Calculated properties

β-Si3N4(0001) termination carrying 6.0 NH2 + 6.0 NH per nm², surface N atom (bonded to 2 Si, and to Hf of the adsorbate; 1.4 Å below the adsorbate-free surface's top heavy atom) beside the adsorbed product of the step N-H* + HfCl4 → N-HfCl3* + HCl, coverage 0.67 per nm²
functional: r2SCAN on r2SCAN+rVV10 geometries
remark: the product may have lower forms
Bader atomic charge q(N) in the electronic ground state: -2.12 e
net Bader charge of the core-ionized nitrogen atom, core-hole charge included: -1.62 e